Fe7Ga [I4/mmm, No. 139] by r2SCAN meta-GGA → maximum local moment m_max 2.71 Bohr magnetons, net magnetization 2.18 T, unsigned degree of spin polarisation at E_F 35 %, energetic preference for ferromagnetism over the lowest-lying alternative ordering 82 meV per magnetic atom
LaMoO3 [Pnma, No. 62], temperature: 300, grain: 50 by r2SCAN+U (remark: without scattering by spins) → r2SCAN+U Boltzmann-transport lattice thermal conductivity κ_l along the highest-κ direction at 300 K 5.33 W m⁻¹ K⁻¹, orientation-averaged κ_ph at 300 K with all elements monoisotopic (Boltzmann transport, r2SCAN with a Hubbard U correction) 5.27 W m⁻¹ K⁻¹, lattice thermal conductivity along the a axis at 300 K from the Boltzmann transport equation with r2SCAN+U 5.32 W m⁻¹ K⁻¹, b-axis lattice thermal conductivity κ_l at T = 300 K from Boltzmann transport theory at the r²SCAN+U level 5.01 W m⁻¹ K⁻¹, phonon thermal conductivity in the c direction at 300 K from the BTE with r2SCAN+U force constants 5.33 W m⁻¹ K⁻¹
KSn [I41/acd], temperature: 600, doping: 19 by r2SCAN's bands with HSE06's correction to the gap (with spin-orbit coupling) → computed band gap with SOC (negative for band overlap) 1.19 eV
CZnZr2 [Cmcm, No. 63] by isotropic Eliashberg theory in r2SCAN → isotropic Eliashberg T_c 0.0 K
Br12La7P [R-3, No. 148] by r2SCAN+rVV10 → computed band gap E_g 0.06 eV
InNOZn [P3m1, No. 156] by r2SCAN meta-GGA → formation enthalpy -0.81 eV per atom
Hf5MnZn4 [P4/mmm, No. 123] by r2SCAN, with independent particles → imaginary refractive index k of the film at 365 nm 2.95, real part of the film's complex refractive index at 365 nm 2.79
SiY2Zn [P21/m, No. 11] by r2SCAN meta-GGA → magnetic moment 0.15 μB per atom
ordered AlAs0.5P0.5 [P-4m2, No. 115] by r2SCAN meta-GGA → density 3.06 g cm⁻³, ΔE vs. competing phases 7 meV/atom, cohesive energy 4.04 eV per atom
tetragonal Ge2O7Y2 by HSEsol → formation enthalpy -2.81 eV per atom
CuSi2Y [Cmcm, No. 63] by r2SCAN meta-GGA → current spin polarization (I_maj − I_min)/(I_maj + I_min) 0.00 %, lowest intraband plasma frequency over all polarization directions 3.47 eV, plasma frequency maximized over polarization directions 4.08 eV, bulk resistivity times mean free path, ρ_0λ 24.6 10⁻¹⁶ Ω m², product of bulk resistivity and mean free path along the most favourable axis 22.4 10⁻¹⁶ Ω m², ρ × λ (worst-case axis) 27.1 10⁻¹⁶ Ω m²
Br5Cs2Sb [I4mm, No. 107] by r2SCAN+rVV10 → modulus of rigidity 7 GPa, modulus of elasticity 18 GPa
Al2SeTe2 [Cc, No. 9], temperature: 600, bands: hse06, carriers: electrons, doping: 19 by perturbation theory (r2SCAN) → electronic contribution to the dielectric constant as entered in AMSET 6.4
Al3FeMn2 [P4/mmm, No. 123], (102) surface by r2SCAN meta-GGA → surface energy per unit area 1.74 J m-2
F11LiOV4 [P1, No. 1] by r2SCAN+U → density 3.59 g cm⁻³, ΔE vs. competing phases 38 meV/atom
Al9ErNi3 [R32, No. 155], (01-12) surface, non-spin-polarized by r2SCAN meta-GGA → surface energy per unit area 1.84 J m-2
CdSb-type AsZn by HSEsol → magnetic moment 0.00 μB per atom
CsLi2P [Pmmn, No. 59] by the Bethe-Salpeter equation for an X-ray absorption spectrum (on r2SCAN's bands) → σ_abs at the first P K-edge XAS peak (BSE) 0.29 Mb
Al2Co3O12Si3 garnet by r2SCAN+U (remark: without LO-TO splitting) → highest phonon wavenumber at q = 0 (without LO–TO splitting) 1039 cm^-1
Bi2In3S7 [Cmc21, No. 36] by r2SCAN+rVV10 → cell volume per atom 24.5 Å³/atom
Lu3HfAs4 [Cmmm] by the bands' velocities (r2SCAN, with PBEsol's spin-orbit correction) → r2SCAN plasma frequency 4.14 eV
OZn3Zr3 [Fd-3m, No. 227] by Meep, on r2SCAN → dense L/S contrast of the mask 92.0 %, mask's best-focus shift between two pitches 11.2 nm
CuS3Sb [R-3, No. 148] by r2SCAN+rVV10 → lattice thermal conductivity κ_a at 300 K from r2SCAN BTE calculations 17.60 W m⁻¹ K⁻¹, BTE-calculated b-direction phonon thermal conductivity κ_ph at 300 K in r2SCAN 17.60 W m⁻¹ K⁻¹, κ_L along c at 300 K (r2SCAN-BTE) 2.20 W m⁻¹ K⁻¹, cutoff MFP giving half of the total lattice thermal conductivity at 300 K by the BTE with the r2SCAN meta-GGA 117.4 nm, isotropic average of the lattice thermal conductivity tensor at 300 K without isotopic disorder (phonon Boltzmann equation, r2SCAN meta-GGA) 12.62 W m⁻¹ K⁻¹, four-phonon (4ph) share of scattering among the phonons responsible for heat transport at 300 K from the Peierls–Boltzmann equation in r2SCAN 8.9 %
N2Ti5 [C2/c, No. 15] by anisotropic Eliashberg theory in r2SCAN → anisotropic Eliashberg T_c (r2SCAN) 0.2 K